{"formula": "Al3Ti", "sg": "I4/mmm", "case": "antisite disorder, D022 structure, long-range order parameter 0.89, where 1 is ordered and 0 random, begun with parallel moments", "xc": "DFT (PBEsol)", "remark": "relaxed without spin", "mass per unit volume [g/cm³]": 3.41, "ΔV/V0 vs. the defect-free crystal with equal site count (uncertainty ≥ 0.5 percentage points) [%]": 0.7}
{"formula": "HfO2 on (0001) GaN", "case": "Ga dangling bond (backed by three N) (charge 0; spin moment 1 μB; 0.7 Å into the GaN from the interface at the Ga face (0001) of GaN; nearest its centre are Ga at 0.0 Å, N at 2.0 Å and N at 2.0 Å) in a stack", "xc": "PBEsol on HSE06 geometries", "remark": "atoms' shifts narrowly missed their lab check; one small model of the interface", "initial-state O 1s BE with the defect minus that without it, for one atom 3.4 Å from the defect center [eV]": 0.04, "initial-state O 1s BE with the defect minus that without it, for one atom 3.6 Å from the defect center [eV]": 0.02, "initial-state O 1s BE with the defect minus that without it, for one atom 3.7 Å from the defect center [eV]": 0.01}
{"formula": "In-Ga-Zn oxide (amorphous, 3:2:1 metal atomic ratio)", "case": "Ga atom (bonded to 4 O at 1.81 to 1.87 Å), defect-free, melt-quenched sample 3", "xc": "LAK on r2SCAN geometries", "remark": "such values missed their lab check; a learned potential made the glass", "⁷¹Ga C_Q [MHz]": -15.4}
{"formula": "reaction IrO(cod)* → IrO* + cod* on Ir(100)", "case": "cod: 1,5-cyclooctadiene", "xc": "optB88-vdW//rev-vdW-DF2", "remark": "the same calculation in rev-vdW-DF2 missed its lab check; further bonds break past the saddle", "energy barrier for the surface reaction from the adsorbed initial state [eV]": 2.32}
{"formula": "oxidation of the Ga–Sb bond in the GaSb cluster model Ga(OH)2(H2O)-SbH2 by Br2 in aqueous solution", "case": "stepwise oxidative pathway, 1 M etchant, 3 added explicit waters", "xc": "PBE0-D3(BJ)/SMD//B3LYP-D4", "remark": "this method missed its lab check; no saddle was found, so a constrained structure stands in for it; includes the metal's uptake of water; the metal may hold too few waters", "ΔG‡(TS2) with respect to the separated reactants for Sb–Br bond formation at 25 °C [kJ mol⁻¹]": -176.1}
{"formula": "Pt_Ni in a-Ni50Zr50", "case": "averaged over the different sites", "xc": "PBEsol on r2SCAN geometries", "remark": "the same calculation in r2SCAN missed its lab check; a learned potential made the glass; only 2 sites gave a value; sites were chosen for an easy hop of the host's atom", "Q − Q_self for the vacancy hop, with Ni as the self-diffusing atom (barrier difference less binding) [eV]": -0.14}
{"formula": "hydrogen interstitial defect in a-Sn-Zn-O, Sn/Zn = 1/1", "case": "155-atom supercell, sample 4", "xc": "DFT (r2SCAN)", "remark": "a learned potential made the glass; the activation energy is too high, to judge by measurements on In-Ga-Zn oxides", "Em (long-range, from the deepest site), q = +1 [eV]": 1.22}
{"formula": "α-Si3N4", "case": "substitutional Sn impurity at the Si site (Sn(Si)), Wyckoff position 6c, coordinated by 4 N at an average distance of 1.74 Å", "xc": "hybrid DFT (HSE06)", "remark": "a charge may not be stable; the carriers may be the host's own; the host's gap may be too narrow", "(-2/-4) charge transition level above the VBM [eV]": 6.00, "(-2/-4) charge transition level below the CBM [eV]": 0.13}
{"formula": "the reaction CO2* → CO* + O* on Si/Ti-terminated Ti5Si3(0001)", "xc": "optB88-vdW//rev-vdW-DF2", "remark": "not checked against measurements; the program warned about an electronic state; an adsorbed atom has sunk below the surface", "reaction energy with each species adsorbed separately [eV]": -3.14}
{"formula": "hydrolytic cleavage of the silicon–oxygen bond of the SiO2 model compound Si(OSiH3)(OH)2-OSiH3 by H3O⁺ in aqueous acid", "case": "no further explicit waters, etchant at 1 mol/L, associative path", "xc": "r2SCAN-D4/SMD//B3LYP-D4", "remark": "this method missed its lab check; the change with temperature is unreliable; with so few waters the barrier may be far off", "per-bond log10 TST rate (rate in s⁻¹) for 1 M etchant at T = 80 °C": 0.1, "per-bond log10 TST rate (rate in s⁻¹) for 1 M etchant at T = 160 °C": 1.4}
{"formula": "amorphous GeSe2 network", "case": "reaction Ge-Se + H2S → Ge-SH + H-Se of one molecule with one Ge-Se bond, single reaction site picked for a low TS: breaking bond 2.44 Å, first shell of attacked Ge 2 Se, first shell of leaving Se 2 Ge, angle at leaving atom 94°", "xc": "r2SCAN+rVV10", "remark": "this method missed its lab check on reaction energies; a learned potential made the glass; the attacked bond doesn't fully break", "net reaction energy E_rxn (reference: molecule in vacuum and empty glass matrix, negative values favorable) [eV]": 0.22}
{"formula": "amorphous InGaZnO4 surface model (OH coverage = 6.9 nm⁻²)", "case": "band of the Zr-Cl stretch of Cl bonded to Zr (one mode per cell) at the reacting site before the step O-ZrCl3* + H2O → O-ZrCl2(OH)* + HCl (earlier: ZrCl4 binds at O-H and loses Cl as HCl), cell area 1.2 nm²", "xc": "DFT (PBEsol)", "remark": "such values missed their lab check in r2SCAN+rVV10; one small patch, and a learned potential made the glass; other bonds also changed, which the equation doesn't show", "vibrational frequency in the harmonic approximation [cm^-1]": 408}
{"formula": "a Si dangling bond (backed by two C and one O) near the interface of SiO2 on 3C-SiC(001)", "case": "0.7 Å into the 3C-SiC from interface 1", "xc": "hybrid DFT (HSE06)", "remark": "one site in one model; one charge is only metastable; this method failed its lab check", "vertical level above valence band of 3C-SiC (charge -1 to 0) [eV]": 2.13, "E_relax after vertical transition (-1 → 0) [eV]": 0.76, "mass-weighted structural difference between the equilibrium geometries in charge states 0 and -1 [amu^½ Å]": 2.1}
{"formula": "beta-Ga2O3", "case": "substitutional Os impurity at the Ga site (Os(Ga)), charge +2, spin 3/2, on the Ga site with 6 O at a mean 2.00 Å, about Cs symmetry, nucleus: Ga with 6 O at 1.90 to 2.19 Å, 3.17 Å from the atom with the most spin, mean of 2 alike", "xc": "DD-PBE0 on HSE06 geometries", "remark": "the isotropic part lacks core polarization", "⁶⁹Ga isotropic hyperfine coupling [MHz]": 20.2, "Ga-69 dipolar hyperfine constant A_dip (A∥ = A_iso + 2A_dip) [MHz]": 1.27}
{"formula": "diamond cubic Si", "sg": "Fd-3m", "case": "Au on Si's site next to In on Si's site, in its lowest form at each charge", "xc": "DD-r2SCAN", "remark": "the spin is unsure", "(0/-1) charge transition level above the VBM [eV]": 0.66, "pressure derivative of the (0/-1) level position above the valence-band maximum [meV/GPa]": -3, "∂(E_CBM − ε(0/-1))/∂P [meV/GPa]": -14}
{"formula": "H3PO4-induced splitting of Ti(OH)3-OTi(OH)3 (TiO2 model cluster) at its Ti–O bond under aqueous conditions", "case": "etchant at 1 mol/L, no additional explicit waters, path with prior binding of the new group to the metal", "xc": "r2SCAN-D4/SMD//B3LYP-D4", "remark": "this method missed its lab check; includes the metal's uptake of water; the metal may hold too few waters; forms with a further bridge, which can be much lower, were left out", "reactant-complex free energy at 25 °C, referenced to the free reactants [kJ mol⁻¹]": -22.0, "first transition-state free energy referenced to the reactants at infinite separation (titanium–oxygen bond formation, 25 °C) [kJ mol⁻¹]": -14.9, "free-energy difference at 25 °C (first intermediate, with the bond intact and a non-water entering group attached to the metal, minus separated reactants) [kJ mol⁻¹]": -40.1, "ΔG‡(TS2) with respect to the separated reactants for Ti–O bond formation at 25 °C [kJ mol⁻¹]": -28.8, "G(INT2) − G(separated reactants) at 25 °C (bond intact, new non-aqua ligand on the metal) [kJ mol⁻¹]": -46.1, "ΔG‡ for Ti-O bond cleavage via TS3 measured from the separated reactants at 25 °C [kJ mol⁻¹]": 11.6}
{"formula": "amorphous In-Ga-Zn oxide (In:Ga:Zn = 1:3:2)", "case": "O atom (of a hydroxyl; neighbours Zn at 1.95 Å (which has 5 O), In at 2.10 Å (6 O); H at 0.983 Å; 0.98 Å from the defect) at interstitial H (charge +1; as a hydroxyl; nearest metals Zn at 2.3 Å, In at 2.6 Å, Ga at 2.8 Å, Zn at 2.9 Å and Ga at 2.9 Å)", "xc": "LAK with a full core hole on r2SCAN geometries", "remark": "such values missed their lab check; a learned potential made the glass; includes a lasting rearrangement of the glass", "O K-edge absorption onset shift relative to the same atom without the defect [eV]": 1.98, "shift of the intensity-weighted mean energy of the O K-edge absorption vs. the same atom with the defect absent [eV]": 0.68}
{"formula": "amorphous Ga-Zn oxide (Ga:Zn = 5:1)", "case": "O atom (bonded to 2 Ga and 1 Zn at 1.87 to 1.92 Å), defect-free, quenched sample 4", "xc": "LAK on r2SCAN geometries", "remark": "such values missed their lab check; a learned potential made the glass", "¹⁷O NMR quadrupolar coupling parameter C_Q [MHz]": 5.04}
{"formula": "fluorinated (111)-oriented slab of bixbyite In2O3 with 3.4 × 10¹⁴ fluorine atoms per cm²", "case": "ligand transfer F* + GaCl3 → Cl* + GaFCl2, which hands Cl to a top In atom (originally bonded to 3 O and 3 F), 1.78 nm² surface cell", "xc": "rev-vdW-DF2//r2SCAN+rVV10", "remark": "not checked against measurements", "energy of reaction between the separated reactants and the separated products [eV]": -0.02, "ΔE from separated reactants to adsorbed products, prior to desorption [eV]": -1.84, "product desorption energy [eV]": 1.82}
{"formula": "phosphosilicate glass (P/Si molar ratio 0.125, simulated as Si32P4O74)", "case": "reaction Si-O + CH3OH → Si-OCH3 + H-O of one molecule with one Si-O bond, avg. over 3 typical bond sites", "xc": "r2SCAN+rVV10", "remark": "this method missed its lab check on reaction energies; the glass is a bond-switching model", "net reaction energy E_rxn (reference: molecule in vacuum and empty glass matrix, negative values favorable) [eV]": 0.57}
{"formula": "the gas-phase dissociative electron attachment e⁻ + Sn(Me-amd)2 → Sn(Me-amd)⁻ (rearranged) + Me-amd", "case": "Me-amd: N,N'-dimethylacetamidinato", "xc": "r2SCAN-D4//ωB97X-D3(BJ)", "remark": "not checked against measurements; a ground state's spin is unsure", "thermochemical onset at 0 K [eV]": 2.73}
{"formula": "single Pd_ad on clean NiSi(010) (standard Pnma setting, b shorter than a and c)", "xc": "transition-state theory on RPBE with r2SCAN+rVV10's prefactor", "remark": "the same calculation in r2SCAN+rVV10 missed its lab check on barriers; probably depends on the cell's size; the thin slab distorts; the surface is metastable, as it has a lower form", "per-path rate constant for hopping in the lowest-barrier direction at 25 °C [s⁻¹]": 230000, "per-path rate constant for hopping in the lowest-barrier direction at 100 °C [s⁻¹]": 6.4e+06, "per-path rate constant for hopping in the lowest-barrier direction at 250 °C [s⁻¹]": 2.8e+08, "per-path rate constant for hopping in the lowest-barrier direction at 400 °C [s⁻¹]": 2.3e+09}
{"formula": "monoclinic ZrO2", "sg": "P21/c, #14", "case": "Ga–La complex (Ga(Zr)–La(Zr)), defect charge -1, electron spin 1/2, point symmetry ~C1", "xc": "r2SCAN on HSE06 geometries", "remark": "this charge is never the stable one", "sum of Ga atomic spin populations [electrons]": 0.00, "sum of La atomic spin populations [electrons]": 0.01, "sum of O atomic spin populations [electrons]": 1.01, "sum of Zr atomic spin populations [electrons]": -0.03}
{"formula": "NbSi2", "sg": "P6222", "case": "In migration by the interstitial mechanism", "xc": "DFT (r2SCAN)", "remark": "not checked against measurements", "Em along [001] [eV]": 2.01, "migration energy for three-dimensional diffusion [eV]": 2.23, "dissolution energy of In at the rate-limiting saddle point (reference: bulk indium) [eV]": 6.69}
{"formula": "ordered AlSb0.125As0.875", "sg": "F-43m, #216", "case": "substitutional Te impurity at the Sb site (Te(Sb)), ordered phase of the alloy", "xc": "DD-RSH-CAM", "distance between Te and its nearest neighbor Al in the +1 charge state [Å]": 2.66, "off-center distance of the Te dopant, charge state +1 [Å]": 0.01}
{"formula": "the aqueous equilibrium [Ce(C6H6O7)(H2O)6]⁺ ⇌ [Ce(C6H5O7)(H2O)6] + H⁺", "case": "ligand, in any protonation state: citrate", "xc": "PBE0-D3(BJ)/SMD//B3LYP-D4 with 12 explicit outer waters", "remark": "the same calculation in ωB97M-V/SMD missed its lab check; the method's mean absolute error on like measurements is 2.2 log units", "acidity constant pK_a at 25 °C": 1.2}
{"formula": "SiC", "sg": "F-43m, #216", "case": "Cr substituting for Si at the C core of a 90° Shockley partial, Burgers vector 1/6⟨112⟩, line along ⟨110⟩, glide plane (111), core structure: glide set, with the double-period reconstruction, one defect per 12.3 Å of line", "xc": "DFT (r2SCAN)", "nearest-neighbor distance of Cr in bulk, q = 0 [Å]": 1.95, "q_Löwdin(Cr), bulk, defect charge 0 [e]": 1.10, "Hirshfeld-projected atomic moment of chromium in the bulk for defect charge 0 [Bohr magnetons]": 1.93, "ΔV_rel (bulk, q = 0) [Å^3]": 2.9}
{"formula": "C", "sg": "Fd-3m, #227", "case": "Al–B complex (Al(C)–B(C)), charge -1, spin 1/2, about C3v symmetry, nucleus: Al with 3 C at 1.78 Å and 1 B at 1.86 Å, part of the defect, 1.86 Å from the atom with the most spin", "xc": "hybrid DFT (HSE06)", "²⁷Al quadrupolar coupling constant [MHz]": 15.2, "EFG asymmetry parameter η": 0.00, "spin-up minus spin-down electron count in the atom's Voronoi cell [electrons]": 0.171, "s-orbital spin population in the atom's PAW sphere [electrons]": 0.023, "integrated p spin density inside the atomic PAW sphere [electrons]": 0.125, "atomic d spin population ρd (PAW sphere) [electrons]": 0.027}
{"formula": "H-covered Ge(110)", "case": "reaction GaCl3(g) + H* → GaCl2* + HCl(g) (exchange with a surface group; the two bonds swap partners) at a surface Ge atom, 1.36 nm² cell", "xc": "ωB97M-V//r2SCAN+rVV10 with a CCSD(T) cluster correction", "remark": "not checked against measurements", "energy of adsorption before reaction, with negative values for bound states [eV]": -0.63, "E(separated products) − E(separated reactants) [eV]": 0.03, "energy of the adsorbed products relative to the separated reactants, before desorption [eV]": -0.15, "desorption energy of the gaseous product [eV]": 0.18}
{"formula": "reaction Ru(CH2CHCH2)2(cod)* → Ru(CH2CHCH2)(CH2CCH2)(cod)* + H* on Ru(0001) precovered with 7.5 NH per nm²", "case": "1.59 nm² cell, cod: 1,5-cyclooctadiene", "xc": "rev-vdW-DF2", "remark": "the layer has a lower arrangement that the search missed", "TS C···H distance (bond cleavage) [Å]": 1.63, "transition-state imaginary-mode wavenumber with immobile slab atoms, sign dropped [cm^-1]": 809, "net Bader charge of the adsorbate at the transition state [e]": -0.45, "ΔZPE‡ (forward) [eV]": -0.24}
{"formula": "reaction Si2H6* → SiH3SiH2* + H* on Si-terminated MnP-type RhSi(011) (axes b < a < c) precovered with 4.4 PF3 per nm²", "case": "surface cell area 1.58 nm²", "xc": "harmonic transition-state theory on RPBE//rev-vdW-DF2", "remark": "an adsorbed state may be short-lived", "log10 of the reverse rate constant in s⁻¹ at 300 °C, per site at unit coverages": 10.7}
{"formula": "cubic Y2O3", "sg": "Ia-3", "case": "Ca on Y's site next to interstitial H, charge -1, spin 1/2, on the Y site with 6 O at a mean 2.28 Å, about C1 symmetry, nucleus: O with 1 H at 2.09 Å, 3 Y at 2.24 to 2.32 Å and 1 Ca at 2.38 Å, 2.09 Å from the atom with the most spin", "xc": "r2SCAN on HSE06 geometries", "remark": "this charge is never the stable one; in a test radical the isotropic part was over 25% off the all-electron value", "isotropic ¹⁷O hyperfine constant A_iso [MHz]": -56.1, "¹⁷O anisotropic HFCC A_aniso (A∥ = A_iso + 2A_aniso) [MHz]": -33.4}